Calculated properties

We ran PBEsol on HSE06 geometries on an Ir-on-Al substitution in w-aluminium nitride (charge -2, spin 1, about C3v symmetry) and found that its net unpaired spin on all aluminum atoms combined is 0.20 electrons, its net unpaired spin on all iridium atoms combined is 1.17 electrons and its net unpaired spin on all nitrogen atoms combined is 0.63 electrons.

We ran r2SCAN on HSE06 geometries on the Zr-F pair (Zr<sub>Al</sub>–F<sub>O</sub>) in corundum (aluminum(III) oxide) (charge +1, spin 1/2, about C1 symmetry) and found that its net unpaired spin on all aluminum atoms combined is 0.06 electrons, its net unpaired spin on all fluorine atoms combined is 0.08 electrons, its net unpaired spin on all oxygen atoms combined is 0.19 electrons and its net unpaired spin on all zirconium atoms combined is 0.67 electrons.